First-principles data

* Al2AsSb [P3m1, no. 156]: PBEsol bulk modulus 61 GPa
* PdNi3Sn4 [Pm]: SCAN density of states within about 0.2 eV of the Fermi level 0.263 states/eV per atom
* In2AlSbAs2 [P3m1, no. 156], (0001) biaxial strain, ε = +0.8%: PBEsol volume 29 Å³/atom
* GaAlN2 [I41/amd, no. 141], at 9 gigapascals: PET-OMat-S (machine-learned potential) volume 9 Å³/atom
* WS3 [Pm-3m, no. 221], (001) biaxial strain, ε = +3%: PBEsol (remark: doubtful) lowest optical phonon at the zone centre (negative if imaginary) -84.61 cm⁻¹
* K2CaNI [P4/mmm, no. 123]: PBE density 2.734 g/cm³, mean distance to the nearest neighbour 2.836 Å, lattice constant a 5.835 Å, lattice constant c 4.623 Å, mean distance from the K site to its 2 nearest neighbours 2.918 Å
* Ti3Co2Al2 [C2/m], +0.75% biaxial strain in the (001) plane: PBE density of states within about 0.2 eV of the Fermi level 0.885 states/eV per atom
* 1T-SnSe2 [P-3m1, no. 164], uniaxial strain ∥ [1-100]: +1.5%, transverse dimensions constant: PBE+D3(BJ) energy relative to the unstrained cell 1.629 meV/atom, uniaxial stress, positive in tension 1.497 GPa
* RuCoNiSi6 [P3m1, no. 156], (0001) biaxial strain, ε = -1.5%: LDA lattice constant a 3.738 Å, lattice constant c 9.652 Å, density 5.504 g/cm³, mean distance to the nearest neighbour 2.289 Å, shortest distance from Ru to its first shell of neighbours 2.365 Å, longest distance from Ru to its first shell of neighbours 2.510 Å
* ZrH4 [C2/c]: rev-vdW-DF2 density 0.326 g/cm³, mean distance to the nearest neighbour 1.852 Å, lattice constant a 15.17 Å, lattice constant b 8.110 Å, lattice constant c 16.75 Å, β of the conventional cell 109.7 °
* wurtzite GaP, +1% [1-100] uniaxial strain: WC hole mass (harmonic mean over directions) 0.258 m_e [measured: unstrained GaP (phase not stated): hole mass = 0.6 m_e (4 K)]
* cubic perovskite CsCaF3, (001) biaxial strain, ε = +3%: PBE electron effective mass 0.47 m_e